First-principles data

Tb2RuIn (Fm-3m); a learned potential, at 300 K with vibrations, on a structure that the potential relaxed and DFT didn't; mean atomic volume at T = 300 K from a machine-learned force field with lattice vibrations: 22.79 A^3/atom
YPdSn (Pnma); a learned potential, at 300 K with vibrations, on a structure that the potential relaxed and DFT didn't; mean atomic volume at T = 300 K from a machine-learned force field with lattice vibrations: 21.64 A^3/atom
MoNi2B (Cmcm); a learned potential, at 300 K with vibrations, on a structure that the potential relaxed and DFT didn't; mean atomic volume at T = 300 K from a machine-learned force field with lattice vibrations: 10.39 A^3/atom
Rh4IrGe3 (Pbam); a learned potential, at 300 K with vibrations, on a structure that the potential relaxed and DFT didn't; mean atomic volume at T = 300 K from a machine-learned force field with lattice vibrations: 14.00 A^3/atom
Ba2Pb (Pnma); a learned potential, at 300 K with vibrations, on a structure that the potential relaxed and DFT didn't; mean atomic volume at T = 300 K from a machine-learned force field with lattice vibrations: 43.74 A^3/atom
CaTaN2 (R-3m); a learned potential, at 300 K with vibrations, on a structure that the potential relaxed and DFT didn't; mean atomic volume at T = 300 K from a machine-learned force field with lattice vibrations: 12.07 A^3/atom
Nd2LuC6 (I4/mmm); a learned potential, at 300 K with vibrations, on a structure that the potential relaxed and DFT didn't; mean atomic volume at T = 300 K from a machine-learned force field with lattice vibrations: 14.61 A^3/atom
Ni4AlB4 (Immm); a learned potential, at 300 K with vibrations, on a structure that the potential relaxed and DFT didn't; mean atomic volume at T = 300 K from a machine-learned force field with lattice vibrations: 8.74 A^3/atom
ScNbSnB2 (P3m1); a learned potential, at 300 K with vibrations, on a structure that the potential relaxed and DFT didn't; mean atomic volume at T = 300 K from a machine-learned force field with lattice vibrations: 14.01 A^3/atom
Al3Ge5Si2As2 (P-4m2); a learned potential, at 300 K with vibrations, on a structure that the potential relaxed and DFT didn't; mean atomic volume at T = 300 K from a machine-learned force field with lattice vibrations: 22.37 A^3/atom
Ba2Au17 (R-3m); a learned potential, at 300 K with vibrations, on a structure that the potential relaxed and DFT didn't; mean atomic volume at T = 300 K from a machine-learned force field with lattice vibrations: 19.81 A^3/atom
BaRh4Bi12 (Im-3); a learned potential, at 300 K with vibrations, on a structure that the potential relaxed and DFT didn't; mean atomic volume at T = 300 K from a machine-learned force field with lattice vibrations: 27.28 A^3/atom
Zr3W2Al3B (P63/mcm); a learned potential, at 300 K with vibrations, on a structure that the potential relaxed and DFT didn't; mean atomic volume at T = 300 K from a machine-learned force field with lattice vibrations: 16.58 A^3/atom
V3BN (Cmcm); a learned potential, at 300 K with vibrations, on a structure that the potential relaxed and DFT didn't; mean atomic volume at T = 300 K from a machine-learned force field with lattice vibrations: 9.95 A^3/atom